According to HSE06 hybrid DFT, the (001) surface of Pt4Cu5 in I4/mmm (7.6 Å film) (remark: doubtful: it includes the strain energy of another functional's geometry) has a specific surface energy of 1.77 J/m^2.

At the HSEsol level, MgCdSe2 in R-3m shows a theoretical energy band gap of 1.37 eV.

According to DD-r²SCANH, neutral interstitial magnesium (Mg(i)) in MgV2O6 (magnesium metavanadate) in C2/m (supercell of 27 atoms) has a theoretical E_gap (HOMO-LUMO) of 2.380 eV and a total magnetic moment per cell of 2 μ_B.

At the DFT-LDA level, a neutral arsenic-on-aluminum antisite defect (AsAl) (site 4 of 6) in In2Al6P5As3 in P3m1 (64-atom supercell, elemental reference states) (remark: doubtful: it includes the strain energy of another functional's geometry) shows an E_form of 2.28 eV.

According to r²SCAN+rVV10, Cr substituting for Ru in FeSi-type RuSi in P213 (1 in 16) has a ΔE_sub of 0.84 eV.

According to r²SCAN+rVV10, CsRbCaH4 (cesium rubidium calcium hydride) in Cmcm has a hole effective mass (harmonic mean over directions) of 1.315 mₑ.

At the r²SCAN+SOC level, the (11-20) facet of YCu2As2 (yttrium copper arsenide) in P-3m1 (8.1 Å slab) shows a vacuum work function of 4.42 eV.

At the HSE06 hybrid DFT level, the Ti6C2N (100) surface in P4_2/mnm (9.9 Å slab) (remark: doubtful: it includes the strain energy of another functional's geometry) shows a specific surface energy of 2.97 J/m^2.

At the r2SCAN meta-GGA level, SmTlSe2 in R-3m shows an average volume per atom of 30.4 A^3/atom.

According to r2SCAN meta-GGA, a neutral platinum vacancy (VPt) in Pt6Ga8Si (platinum gallium silicide) in R-3 (supercell of 30 atoms) has a DOS near E_F (about ±0.4 eV) of 0.242 states/eV per atom.

According to DFT (PBEsol), GaVO4 in C2/m has a speed of sound (shear waves, polycrystal) of 3.682 km s⁻¹ and a Debye temperature from elastic wave velocities of 547.7 K.

At the MS-PBEl level, Cr3Si4 (chromium silicide) in I4/mmm shows a DOS near E_F (about ±0.4 eV) of 0.361 states/eV per atom.

At the r2SCAN meta-GGA level, a tungsten-for-platinum substitution (WPt) in L12 Fe3Pt in Pm-3m (1/8 substitution) shows a ΔE_sub of 2.67 eV.

At the AM05 level, Ag substituting for Ta in wolframite-type GaTaO4 in P2/c (1 in 8) (remark: doubtful: it includes the strain energy of another functional's geometry) shows a ΔE_sub of 12.17 eV.

According to r2SCAN meta-GGA, a zinc-for-aluminum substitution (ZnAl) in CaAl2B2O7 in R32 (1/8 substitution) has an a-axis length of 4.815 Å, a lattice parameter c of 23.76 Å, an average nearest-neighbor distance at the 4-coordinate dopant site of 1.894 Å and a per-atom volume change ΔV/V_0 of 1.275 %.

At the r2SCAN meta-GGA level, the (11-20) facet of Co-Pd-Ni compound CoPdNi2 in R3m (3.8 Å slab) shows a theoretical energy band gap of 0.00 eV.